Simulation summary

We ran HSE06-D3(BJ)//r²SCAN+rVV10 on the reaction GeH3C4H9(g) → GeH2C4H9* + H* (dissociative adsorption) at the two atoms of one dimer (bare Ge and bare Ge) on 2×1-reconstructed clean Ge(001) (2.56 nm² supercell) (remark: r2SCAN+rVV10 missed its lab check on barriers) and found that its activation barrier (from the adsorbed state) is 0.65 eV, its transition-state energy (relative to the separated reactants) is -0.24 eV, its reverse barrier is 1.87 eV and its overall barrier (largest rise from any state to a later one) is 0.65 eV. We ran rev-vdW-DF2//r²SCAN+rVV10 on the reaction N2H4 → NHNH2* + H* (dissociative adsorption) on bare InAs(110) surface (1.57 nm² supercell) (remark: r2SCAN+rVV10 missed its lab check on barriers) and found that its activation barrier (from the adsorbed state) is 1.84 eV, its transition-state energy (relative to the separated reactants) is 0.76 eV and its reverse barrier is 0.23 eV. We ran rev-vdW-DF2//r²SCAN+rVV10 on the reaction H(g) + SiH2Cl* → SiH2* + HCl(g) (abstraction by a radical) at a surface Si atom on otherwise H-passivated 3C-SiC(001)-2×1 (H* on an Si next to the site, 1.52 nm² cell) (remark: r2SCAN+rVV10 missed its lab check on barriers) and found that its activation barrier (from the adsorbed state) is 0.31 eV, its transition-state energy (relative to the separated reactants) is 0.23 eV, its reverse barrier (from the adsorbed products) is 0.42 eV and its overall barrier (largest rise from any state to a later one, desorption included) is 0.31 eV. When the reaction O-SiH2(NEt2)* + N2H4 → O-SiH2(NHNH2)* + HNEt2 (co-reactant's ligand exchange; following O-H* + SiH2(NEt2)2 → O-SiH2(NEt2)* + HNEt2; the grafted Si is bonded to one O of the surface) on (101) surface of α-cristobalite SiO2 with 4.9 Q³ silanols per nm² (cell area 1.63 nm²) is calculated with r²SCAN+rVV10 (remark: this method missed its lab check on barriers; a higher saddle may lie on the way), the activation barrier (from the adsorbed state) is 0.72 eV, the transition-state energy (relative to the separated reactants) is -0.18 eV and the overall barrier (largest rise from any state to a later one, desorption included) is 0.99 eV. We ran rev-vdW-DF2//r²SCAN+rVV10 on the reaction H2(g) + C2H5* → H* + C2H6(g) (exchange with a surface group; the molecule's H atom bonds to the surface group's C atom, and the rest of the molecule stays on the surface) at a surface Al atom on otherwise bare AlN(10-10) (H* on an N next to the site, 1.23 nm² cell) (remark: not checked against measurements) and found that its activation barrier (from the adsorbed state) is 0.84 eV, its transition-state energy (relative to the separated reactants) is 0.62 eV and its reverse barrier (from the adsorbed products) is 1.13 eV. We ran r²SCAN+rVV10 on the reaction AsHC(CH3)3* → AsH* + H* + CH2C(CH3)2(g) (β-hydride elimination; the group's β H atom goes to a surface P atom that is bonded to its site) at two bonded surface atoms (Ga-AsHC(CH3)3 and P-H) on otherwise bare GaP(110) (1.25 nm² supercell) (remark: not checked against measurements; a lower path may exist) and found that its activation barrier is 2.56 eV and its reverse barrier (from the adsorbed products) is 0.82 eV. We ran r²SCAN+rVV10 on the reaction PH3(g) → PH2* + H* (dissociative adsorption) at two neighbouring top atoms (bare C and bare C) on diamond (111) face with all other surface sites capped by H atoms (0.88 nm² supercell) (remark: this method missed its lab check on barriers; a spin crossing wasn't calculated; its electronic state is in doubt) and found that its activation barrier (from the adsorbed state) is 0.03 eV, its reverse barrier is 3.03 eV and its overall barrier (largest rise from any state to a later one) is 0.03 eV. We ran rev-vdW-DF2//r²SCAN+rVV10 on the reaction O-AlH2(NEtMe2)* + H2O → O-AlH(OH)(NEtMe2)* + H2 (co-reactant's ligand exchange; following O-H* + AlH3(NEtMe2) → O-AlH2(NEtMe2)* + H2; the grafted Al is bonded to one O and one OH of the surface) on hydroxyl-covered α-Al2O3(0001) surface bearing 15.3 bridging OH groups nm⁻² (1.37 nm² supercell) (remark: r2SCAN+rVV10 missed its lab check on barriers; other bonds change too) and found that its activation barrier (from the adsorbed state) is 0.51 eV, its transition-state energy (relative to the separated reactants) is -0.11 eV and its reverse barrier (from the adsorbed products) is 1.23 eV. We ran RPBE//r²SCAN+rVV10 on the etch step F(g) → F (on the site's own Si), with the surface's Si-Si parted (the first reaction of F• near the Si-Ge dimer bond of (*GeF)(*Si)2SiF) on F-terminated Si0.5Ge0.5(100)-(2×1) surface with one F per dimer atom (site Si initially bonded to F (1.59 Å), Si (2.35 Å), Si (2.36 Å) and Ge (2.47 Å), 1.22 nm² cell) (remark: r2SCAN+rVV10 missed its lab check on barriers; a barrierless path may exist; a lower path may exist; another bond may react more easily; its electronic state is in doubt; one random arrangement of the alloy; semilocal DFT tends to lower or remove radicals' barriers; the etchant has already bound at the start; the saddle may be that of another motion) and found that its activation barrier (from an intermediate) is 0.64 eV and its transition-state energy (relative to the separated reactants) is -2.77 eV. We ran RPBE//r²SCAN+rVV10 on the reaction SiH3CH3(g) → SiH2CH3* + H* (dissociative adsorption; SiH2CH3 goes to the Ge atom and H to the Sn atom) at the two atoms of one dimer (bare Ge and bare Sn) on otherwise H-covered Ge(001)-2×1 (2.56 nm² cell) (remark: r2SCAN+rVV10 missed its lab check on barriers) and found that its activation barrier (from the adsorbed state) is 0.88 eV, its transition-state energy (relative to the separated reactants) is 1.10 eV, its reverse barrier is 1.62 eV and its overall barrier (largest rise from any state to a later one) is 1.10 eV. We ran HSE06-D3(BJ)//r²SCAN+rVV10 on the etch step (*Si)2(*SiH)Si• + IF5(g) → (*Si)2(*SiH)SiF + IF4(g) (the dangling bond taking F from IF5) on H-terminated Si(100)-(2×1) (one H per dimer atom) (cell area 1.18 nm²) (remark: this method missed its lab check on barriers; semilocal DFT tends to lower or remove radicals' barriers) and found that its activation barrier (from the adsorbed state) is 0.24 eV and its transition-state energy (relative to the separated reactants) is -0.15 eV. When the reaction Si2H6(g) → SiH3* + SiH3* (dissociative adsorption) at the two atoms of one dimer (bare Ge and bare Ge) on H-precovered Ge0.875Sn0.125(001)-(2×1), reaction site excepted, under −1.9% epitaxial strain to match Ge (2.56 nm² supercell) is calculated with RPBE//r²SCAN+rVV10 (remark: r2SCAN+rVV10 missed its lab check on barriers; one random arrangement of the alloy), the activation barrier (from the adsorbed state) is 0.67 eV, the transition-state energy (relative to the separated reactants) is 0.89 eV, the reverse barrier is 1.94 eV and the overall barrier (largest rise from any state to a later one) is 0.89 eV.